Computed values

* C12H8Cu3N14O6 (P-1): r2SCAN+rVV10 closest Cu–N contact distance 1.98 Å
* β-PdBi2: r2SCAN+rVV10 absolute value of eQV_zz/h at the bismuth nucleus 16.6 MHz, max. NQR freq. (Bi) 2.77 MHz
* KNaThF6 (P-3): r2SCAN shifted to the HSE06 gap refractive index at 589 nm (E ⊥ c) 1.48, refractive index along the c axis at 589 nm 1.49
* Ca2YIrO6 (P21/c): DFT (r2SCAN) ΔE_f -2.60 eV per atom
* indium(III) borate (Pnma): DFT (r2SCAN) average net Bader charge per In atom 2.07 e, average net Bader charge per B atom 2.42 e, average net Bader charge per O atom -1.50 e
* Ba2AuZn3Al4 (P-4m2): DFT (r2SCAN) Ba 5d contribution to N(E_F) in states per eV per Ba atom 0.74, Au 5d contribution to N(E_F) in states per eV per Au atom 0.11, Zn 3d contribution to N(E_F) in states per eV per Zn atom 0.013, Al 3p contribution to N(E_F) in states per eV per Al atom 0.57
* Cs2(UO2)2(SeO4)3 (P-421m): r2SCAN shifted to the HSE06 gap long-wavelength index of refraction 1.72, high-frequency relative permittivity 2.96, refractive index at 589 nm 1.75, birefringence Δn at long wavelengths 0.032, refractive-index anisotropy at 589 nm 0.030, Abbe number V_d 39
* Na2Cd2F7 (Cmmm): DFT (r2SCAN) ΔE_f -2.36 eV per atom
* In3Te (Imm2): r2SCAN+rVV10 real part of the dielectric function at 633 nm 1.2, imaginary dielectric function ε_2(633 nm) 44
* LaGaF6 (R-3m): DFT (r2SCAN) n-type DOS effective mass 47 m_e, effective density of states in the conduction band at 300 K 8e+21 cm^-3, energy offset of the second conduction band from the first 0.00 eV, effective hole mass 2.6 m_e, hole DOS mass m_dh 3.4 m_e, valence-band effective DOS at 300 K 1.5e+20 cm^-3
* La2Pt3Ge (Fmmm): DFT (r2SCAN) closest Pt–Ge contact distance 2.45 Å, closest La–Pt contact distance 3.22 Å
* CrW2TeO12 (P1): DFT (r2SCAN) effective mass of electrons 3.90 m_e
* C14H12N4O5 (P-1): r2SCAN+rVV10 valence-band hole effective mass at an angle of 4° to a 9.1 m_e, hole mass along an axis tilted 30° from [01−1] 33 m_e
* K2Hg3Ta2S8 (C2): r2SCAN+rVV10 average Bader volume per K atom 21.3 Å^3, average Bader volume per Hg atom 24.7 Å^3, average Bader volume per Ta atom 14.3 Å^3, average Bader volume per S atom 31.3 Å^3
* Tl3In3CrCl8 (C2/m): r2SCAN+U+rVV10 energy above the convex hull 93 meV/atom, ρ 4.39 g/cm^3, heat of formation with spin-orbit effects included -1.000 eV per atom
* Rb2AgIrCl6 (Fm-3m): r2SCAN+rVV10 effective mass of electrons 0.41 m_e
* RbKGeSeS2 (C2/m): r2SCAN+rVV10 shifted to the HSE06 gap long-wavelength index of refraction 1.99, high-frequency relative permittivity 3.95, refractive index at 589 nm 2.06, birefringence Δn at long wavelengths 0.146, refractive-index anisotropy at 589 nm 0.172, Abbe number V_d 18
* Ni3Rh2Ir2 (C2/m): DFT (r2SCAN) ρλ along the worst axis 10.2 ×10⁻¹⁶ Ω m², transport spin polarization -28 %
* Mg6Rh5Pd (Cmmm): DFT (r2SCAN) elastic tensor component C44 76.9 GPa, elastic tensor component C55 76.8 GPa, elastic tensor component C66 48.8 GPa
* B19 TiPt (Pmma): DFT (r2SCAN) Ti 3d contribution to N(E_F) in states per eV per Ti atom 1.09, Pt 5d contribution to N(E_F) in states per eV per Pt atom 0.20
* Hf4Ru3Cu (Pmmm): DFT (r2SCAN) real part of the dielectric function at 633 nm 1.2, imaginary dielectric function ε_2(633 nm) 23
* PSeCl (C2/m): r2SCAN+rVV10 volume per atom 26.4 Å3/atom
* Tl2YInCl6 (R3): r2SCAN+rVV10 m_h (∥ ab) 2.9 m_e, hole effective mass along [001] 5.4 m_e
* ZnGa2Al (P4/mmm): DFT (r2SCAN) unscreened Drude plasma energy 11.94 eV, smallest principal value of unscreened ħω_p 11.52 eV, lowest plasmon excitation energy 14.27 eV, LSPR quality factor −ε′/ε″ (λ = 633 nm) 2.2, fraction of incident sunlight absorbed by an opaque specimen 9 %, visible transmittance T_vis at a film thickness of 10 nm 8 %